Computed values

Ga1 In3 P2 Sb2 (#35)
functional: PBEsol+D3(BJ)+SOC
remark: doubtful: it includes the strain energy of another functional's geometry
mixing energy relative to In3GaP4 and In3GaSb4 in the P-43m structure: 51.75 meV per atom